The reaction GeCl4(g) + H* → GeCl3* + HCl(g) (exchange with a surface group; the two bonds swap partners) at a surface Si atom on hydrogen-terminated Si(001)-2×1 surface (2.36 nm² cell) was studied in RPBE//r2SCAN+rVV10 (remark: not checked against measurements), where its adsorption energy prior to reaction, negative for binding equals 0.33 eV, its E_rxn (separated products vs. separated reactants) equals 0.21 eV, its reaction energy ΔE, separated reactants → adsorbed products (before desorption) equals 0.39 eV and its energy required to desorb the gaseous product equals -0.19 eV.
Within HSE06-D3(BJ)//r2SCAN+rVV10, the reaction O-GaMe2* + H → O-GaMe(CH2)* + H2 (hydrogen abstraction by a radical; following O-H* + GaMe3 → O-GaMe2* + CH4; the grafted Ga is bonded to one O and one OH of the surface) on α-cristobalite SiO2(101) with 4.9 single silanols per nm² (1.63 nm² cell) (remark: not checked against measurements; no other adsorption site was searched) is found to have an adsorption energy prior to reaction (negative values indicate binding) of 0.00 eV.